Calculated properties

r2SCAN+rVV10 predicts that atomic N adsorbed on hydroxylated hexagonal La2O3(0001), with 10.0 OH per nm² (adsorbate density 0.83 nm^-2) (remark: not checked against measurements; one of several forms of this termination; the surface is metastable, as it has a lower form; a bond of the surface opens) has an adsorption energy E_ads (negative = exothermic) of -1.94 eV and an adsorption energy referenced to half a gas-phase N2 molecule of 2.85 eV.
HSE06-D3//r2SCAN+rVV10 predicts that CO on a β-Si3N4(0001) substrate with OH and NH areal densities of 6.0 and 6.0 nm⁻², respectively (intact molecule, surface coverage 0.67 nm^-2) (remark: not checked against measurements; the surface is metastable, as it has a lower form) has an adsorption energy E_ads (negative = exothermic) of -0.20 eV.